Simulation summary

Q: What does rev-vdW-DF2 give for HCHO adsorbed on Ru(0001) precovered with 0.6 cymene per nm² (1.59 nm² cell, cymene: p-cymene)?
A: The nearest-neighbour C_ads–Ru_surf distance is 2.12 Å, the nearest-neighbour O_ads–Ru_surf distance is 2.17 Å, the d(C–H) in the adsorbate is 1.10 Å and the d(C–O) in the adsorbate is 1.41 Å.